Calculated properties

1. TaNb2CN2 (space group P3m1): DFT (PBE) electronic density of states near the Fermi level (within about 0.2 eV) 0.411 states/eV per atom
2. Ga2S2Se (space group P-3m1), P = 4 GPa: RPBE electronic density of states near the Fermi level (within about 0.2 eV) 0.405 states/eV per atom
3. MoReS6 (space group P4/m), at 2 GPa: RPBE+SOC electronic density of states near the Fermi level (within about 0.2 eV) 0.351 states/eV per atom
4. Al4Zn (space group Ccce): vdW-DF (remark: doubtful: the k-mesh, or the interpolation on it, may be too coarse) electronic density of states near the Fermi level (within about 0.2 eV) 0.415 states/eV per atom
5. RhRu3 (space group Pm-3m): PW91 electronic density of states near the Fermi level (within about 0.2 eV) 0.952 states/eV per atom, average Fermi velocity 6.304 10⁵ m/s
6. W3CrC2N2 (space group Fmm2), +1.2% (001) biaxial strain: r2SCAN meta-GGA electronic density of states near the Fermi level (within about 0.2 eV) 0.387 states/eV per atom, ΔE vs. the undeformed cell 7.918 meV atom⁻¹, ⟨σ∥⟩ (tension positive) 10.53 GPa
7. ordered Hf0.6Zr0.4N (space group R-3m), +1% strain applied along the [1-100] axis: r2SCAN meta-GGA electronic density of states near the Fermi level (within about 0.2 eV) 0.319 states/eV per atom, ΔE vs. the undeformed cell 1.225 meV atom⁻¹, applied uniaxial stress (σ > 0 for tension) 3.555 GPa
8. Nb2AlLiO6 (space group Pmm2): AM05 electronic density of states near the Fermi level (within about 0.2 eV) 0.401 states/eV per atom
9. BaPCl (space group I4mm), same cell size and shape as CaPCl: optB88-vdW (remark: doubtful) electronic density of states near the Fermi level (within about 0.2 eV) 0.400 states/eV per atom
10. MnFePtPd5 (space group Pmmm): LAK electronic density of states near the Fermi level (within about 0.2 eV) 0.543 states/eV per atom, spin polarization around the Fermi energy -47.12 %, largest local spin magnetic moment μ_spin 4.120 μ_B
11. Co2Pd (space group Cmcm), spins ferromagnetic: r2SCAN+rVV10 electronic density of states near the Fermi level (within about 0.2 eV) 0.772 states/eV per atom, spin polarization around the Fermi energy -69.27 %, largest local spin magnetic moment μ_spin 1.971 μ_B
12. ordered W0.5Mo0.5PI (space group P-6m2): rev-vdW-DF2 electronic density of states near the Fermi level (within about 0.2 eV) 0.671 states/eV per atom